DFT results

[rev-vdW-DF2//r²SCAN+rVV10] amorphous SiO2 with 4.1 OH per 100 Å² of surface, reaction O-H* + GaCl3 → O-GaCl2* + HCl, 1.45 nm² cell (remark: r2SCAN+rVV10 missed its lab check on barriers; one patch of a glass that a learned potential made; the adsorbed and transition states count from slightly different forms of the surface; the reference surface relaxed to a lower form; the slab has a lower form): activation barrier (from the adsorbed state) = 0.79 eV
[rev-vdW-DF2//r²SCAN+rVV10] Si(100)-(2×1), with one F on each dimer atom, etch step (*Si)2(*SiF)SiF + H2O(g) + H2O(g) → (*Si)2(*SiF)Si(OH) + HF(g) + H2O(g) (H2O replacing F, with a second H2O as the proton's relay), 1.18 nm² cell (remark: r2SCAN+rVV10 missed its lab check on barriers; the saddle covers only part of the step): activation barrier (from the adsorbed state) = 0.32 eV, transition-state energy (relative to the separated reactants) = -0.74 eV, reverse barrier (from the adsorbed products) = 0.11 eV, overall barrier (largest rise from any state to a later one, desorption included) = 1.33 eV
[r²SCAN+rVV10] amorphous HfO2 with 6.7 OH per 100 Å² of surface, reaction EtOH → OEt* + H* (by O-H scission; EtOH = ethanol), 1.19 nm² cell (remark: this method missed its lab check on barriers; one patch of a glass that a learned potential made): activation barrier (from the adsorbed state) = 0.57 eV, transition-state energy (relative to the separated reactants) = -0.63 eV
[rev-vdW-DF2//r²SCAN+rVV10] clean Si(001)-2×1, reaction SiH3Cl(g) → SiH2Cl* + H* (dissociative adsorption) at neighbouring atoms of two dimers in one row (bare Ge and bare Ge), 2.36 nm² cell (remark: r2SCAN+rVV10 missed its lab check on barriers; a state with two lone dangling bonds may have a lower, spin-polarized form): activation barrier (from the adsorbed state) = 0.50 eV, transition-state energy (relative to the separated reactants) = 0.14 eV, reverse barrier = 1.20 eV, overall barrier (largest rise from any state to a later one) = 0.50 eV
[rev-vdW-DF2//r²SCAN+rVV10] bare Ge(100), with buckled dimers (p(2×2)), etch step NF3(g) → F (on 1 Ge) + NF2 (on 1 Ge) (NF3 breaking its N-F bond), 1.28 nm² cell (remark: not checked against measurements): activation barrier (from the adsorbed state) = 0.10 eV, transition-state energy (relative to the separated reactants) = -0.08 eV, reverse barrier = 2.85 eV, overall barrier (largest rise from any state to a later one) = 0.10 eV
[HSE06-D3(BJ)//r²SCAN+rVV10] clean (0001) face of beta-Si3N4, etch step CF3I(g) → CF2 (on 1 N) + F (on 1 Si) + I (on 1 Si) (CF3I breaking its C-I bond), 1.50 nm² cell (remark: not checked against measurements; the surface is metastable, as it has a lower form): activation barrier (from the adsorbed state) = 1.74 eV, transition-state energy (relative to the separated reactants) = 0.42 eV, reverse barrier = 5.58 eV
[ωB97M-V//r²SCAN+rVV10] H-covered (0001) surface of GaN, reaction H* + H* → H2(g) (recombinative desorption) at two neighbouring top atoms (B-H and Ga-H), H on three top atoms in four, 1.05 nm² cell (remark: r2SCAN+rVV10 missed its lab check on barriers): activation barrier = 2.45 eV, reverse barrier (from the adsorbed products) = 0.78 eV
[r²SCAN+rVV10] Ru(0001), with a quarter layer of O in hcp hollows (2×2), reaction RuCp2 → Ru(C5H5)* + C5H5* (RuCp2 = bis(cyclopentadienyl)ruthenium), 1.01 nm² cell (remark: this method missed its lab check on barriers; the saddle covers only part of the step): activation barrier (from the adsorbed state) = 0.81 eV, transition-state energy (relative to the separated reactants) = -0.29 eV
[r²SCAN+rVV10] amorphous Al2O3 with 7.2 OH per nm², reaction O-H* + Si3H8 → O-SiH2(SiH3)* + SiH4, 1.11 nm² cell (remark: this method missed its lab check on barriers; a higher saddle may lie on the way; includes a surface proton's move; one patch of a glass that a learned potential made; other bonds change too; the slab has a lower form): activation barrier (from the adsorbed state) = 1.06 eV
[rev-vdW-DF2//r²SCAN+rVV10] otherwise H-covered Si0.75Ge0.25(001)-2×1, strained to the lattice of Si (−1.0%), reaction Ge2H6(g) → GeH3* + GeH3* (dissociative adsorption; GeH3 goes to the Ge atom and GeH3 to the Si atom) at the two atoms of one dimer (bare Si and bare Ge), 2.36 nm² cell (remark: r2SCAN+rVV10 missed its lab check on barriers; one random arrangement of the alloy): activation barrier (from the adsorbed state) = 0.79 eV, transition-state energy (relative to the separated reactants) = 0.23 eV, overall barrier (largest rise from any state to a later one) = 0.79 eV
[r²SCAN+rVV10] Pt(111) with 5.6×10¹⁴ Cl/cm² on its terrace, etch step *PtCl + *Cl → PtCl2(g) (the Pt is an adatom, and takes Cl from the terrace), 1.07 nm² cell (remark: not checked against measurements; its electronic state is in doubt; the saddle may be that of another motion): activation barrier = 0.08 eV, reverse barrier (from the adsorbed products) = 0.21 eV
[optB88-vdW//r²SCAN+rVV10] clean (111) facet of Cu, reaction CH3O3S* + H2O → MeSO3H + OH* at a full inhibitor layer of methanesulfonic acid (bound by MeSO3H → CH3SO3* + ½ H2; 5.4 per nm²), 1.48 nm² cell (remark: r2SCAN+rVV10 missed its lab check on layers' densities and losses; includes a rearrangement of the surface; other bonds change too): activation barrier (from the adsorbed state) = 0.55 eV